First-principles data

## TlRuF6 (R-3m)
r2SCAN results
ΔE to next VB (same spin): 0.47 eV

## Ac2Mn2O3Se2 (I4/mmm)
r2SCAN + spin-orbit coupling results
magnetocrystalline anisotropy coefficient: 0.10 MJ/m³
magnetocrystalline energy: 0.054 meV per magnetic atom

## C14H18Br2N2 (P1)
r2SCAN + spin-orbit coupling results
SOC-induced valence-band spin splitting: 85 meV
SOC-induced conduction-band spin splitting: 0.00 meV

## LaCeGeSi (Amm2)
r2SCAN results
mean Bader effective charge QB of La: 1.27 e
mean Bader effective charge QB of Ce: 1.23 e
mean Bader effective charge QB of Ge: -1.25 e
mean Bader effective charge QB of Si: -1.25 e